Calculated properties

With DFT (PBEsol), we obtain for the neutral Tl vacancy (V_Tl) in cubic thallium manganese chloride (periodic cell with 30 atoms) (remark: doubtful) a net magnetic moment of the simulation cell (spin only) of 0.003 Bohr magnetons and a maximum local spin moment of 4.230 Bohr magnetons. With TASK, we obtain for As at the Se position (As_Se) (site 2 of 2) in CrNaSe2 (R3m) (1/14 substitution) a net magnetic moment of the simulation cell (spin only) of 20 Bohr magnetons and a maximum local spin moment of 3.486 Bohr magnetons. With r2SCAN+rVV10, we obtain for W substituting for As (6-fold site) in α-As2Te3 (C2/m) (1 in 12) a net magnetic moment of the simulation cell (spin only) of 3 Bohr magnetons and a maximum local spin moment of 1.899 Bohr magnetons. With SCAN+rVV10, we obtain for Zr at the Cu position (Zr_Cu) in 3R-copper gallium oxide (Zr doping level: 25%) (remark: doubtful: the moment doesn't fit the electron count, so bands are partly filled on this k-mesh) a net magnetic moment of the simulation cell (spin only) of 1.139 Bohr magnetons and a maximum local spin moment of 0.526 Bohr magnetons. Calculations on Eu at the La position (Eu_La) (site 1 of 2) in cubic lanthanum oxide (Ia-3) (1/16 substitution) with r2SCAN+SOC yield a net magnetic moment of the simulation cell (spin only) of 5.978 Bohr magnetons, a maximum local spin moment of 5.890 Bohr magnetons and a largest magnitude of the atomic orbital moment μ_L of 0.414 Bohr magnetons. Calculations on a neutral Zr-on-Ca antisite (Zr_Ca) in ZrCa6Se8 (Fm-3m) (periodic cell with 30 atoms) with DFT-LDA (remark: doubtful) yield a net magnetic moment of the simulation cell (spin only) of 0.184 Bohr magnetons and a maximum local spin moment of 0.137 Bohr magnetons. Calculations on Bi at the Sn position (Bi_Sn) in SnSr2I6 (R-3m) (1/4 substitution) with DFT-LDA (remark: doubtful: the moment doesn't fit the electron count, so bands are partly filled on this k-mesh) yield a net magnetic moment of the simulation cell (spin only) of 0.555 Bohr magnetons and a maximum local spin moment of 0.251 Bohr magnetons. Calculations on Re at the Si position (Re_Si) in stishovite (silica) (1/16 substitution) with DFT-LDA yield a net magnetic moment of the simulation cell (spin only) of 1 Bohr magnetons and a maximum local spin moment of 0.408 Bohr magnetons. Calculations on a neutral Nb-on-Bi antisite in Ba2BiNbO6 (I4/m) (40-atom cell) with DFT (PBEsol) (remark: doubtful: the moment doesn't fit the electron count, so bands are partly filled on this k-mesh) yield a net magnetic moment of the simulation cell (spin only) of 1.778 Bohr magnetons and a maximum local spin moment of 0.518 Bohr magnetons. With HSE06 hybrid DFT, we obtain for Co substituting for Ag in ScAgSn2Se4 (P2/m) (1 in 4) a net magnetic moment of the simulation cell (spin only) of 2 Bohr magnetons and a maximum local spin moment of 1.959 Bohr magnetons. With r2SCAN meta-GGA, we obtain for a neutral In-on-As antisite (In_As) (site 1 of 4) in Ga6InAs7 (I-4m2) (periodic cell with 28 atoms) (remark: doubtful) a net magnetic moment of the simulation cell (spin only) of 0.483 Bohr magnetons and a maximum local spin moment of 0.064 Bohr magnetons. With DFT (PBEsol), we obtain for Mn at the Zn position (Mn_Zn) in ZnCd3S3Se (Amm2) (1/4 substitution) a net magnetic moment of the simulation cell (spin only) of 5 Bohr magnetons and a maximum local spin moment of 4.202 Bohr magnetons. Calculations on Ag at the Pb position (Ag_Pb) (site 2 of 3) in CdPb6Te7 (I4/mmm) (1/12 substitution) with DFT-LDA (remark: doubtful) yield a net magnetic moment of the simulation cell (spin only) of 0.000 Bohr magnetons and a maximum local spin moment of 0.000 Bohr magnetons. With r2SCAN+rVV10, we obtain for the neutral In vacancy (V_In) in Al5InSb6 (Pm) (periodic cell with 48 atoms) (remark: doubtful) a net magnetic moment of the simulation cell (spin only) of 0.250 Bohr magnetons and a maximum local spin moment of 0.060 Bohr magnetons. Calculations on Cr at the Cd position (Cr_Cd) in černýite (copper cadmium tin sulfide) (1/4 substitution) with PBEsol+SOC yield a net magnetic moment of the simulation cell (spin only) of 3.927 Bohr magnetons, a maximum local spin moment of 3.463 Bohr magnetons and a largest magnitude of the atomic orbital moment μ_L of 0.060 Bohr magnetons. Calculations on Sb substituting for Se (3-fold site) in Bi2Se3O10 (C2/c) (1 in 6) with TASK yield a net magnetic moment of the simulation cell (spin only) of 0.998 Bohr magnetons and a maximum local spin moment of 0.343 Bohr magnetons. With DFT (PBEsol), we obtain for Rh at the W position (Rh_W) in strontium tungstate (C2/c) (1/4 substitution) (remark: doubtful: it relaxed to a cell whose proportions differ from the given one's by over 8%) a net magnetic moment of the simulation cell (spin only) of 1 Bohr magnetons and a maximum local spin moment of 0.359 Bohr magnetons. Calculations on the neutral Mg vacancy (V_Mg) in CdMgO2 (I-42d) (periodic cell with 32 atoms) with AM05 yield a net magnetic moment of the simulation cell (spin only) of 2 Bohr magnetons and a maximum local spin moment of 0.376 Bohr magnetons. Calculations on Ru at the Ca position (Ru_Ca) in scheelite calcium tungstate (Ru doping level: 10%) with r2SCAN meta-GGA yield a net magnetic moment of the simulation cell (spin only) of 4 Bohr magnetons and a maximum local spin moment of 3.209 Bohr magnetons. With r2SCAN meta-GGA, we obtain for N at the O position (N_O) (next to 1 Mn and 2 Ti) in MnTiO4 (P2_1/c) (1/24 substitution) a net magnetic moment of the simulation cell (spin only) of 1 Bohr magnetons and a maximum local spin moment of 2.567 Bohr magnetons. Calculations on a neutral H vacancy (site 1 of 2) in LiH3O2 (C2/m) (48-atom cell) with r2SCAN+D3(BJ) yield a net magnetic moment of the simulation cell (spin only) of 1 Bohr magnetons. Calculations on Ga at the Pb position (Ga_Pb) in PbFrF3 (R3c) (1/6 substitution) with r2SCAN+rVV10 yield a net magnetic moment of the simulation cell (spin only) of 1 Bohr magnetons and a maximum local spin moment of 0.385 Bohr magnetons. With DFT (PBEsol), we obtain for neutral interstitial H (H_i) in chromium diarsenide (Pnn2) (periodic cell with 36 atoms) (remark: doubtful) a net magnetic moment of the simulation cell (spin only) of 0.484 Bohr magnetons and a maximum local spin moment of 2.115 Bohr magnetons. With r2SCAN meta-GGA, we obtain for Mg at the Li position (Mg_Li) in lithium peroxide (C2/m) (Mg doping level: 6.25%) a net magnetic moment of the simulation cell (spin only) of 1 Bohr magnetons and a maximum local spin moment of 0.466 Bohr magnetons.